Calculated properties

Q: What does r2SCAN give for Ge$_2$Sn$_5$C (space group Amm2)?
A: The ΔH$_f$ is 0.44 eV atom⁻¹.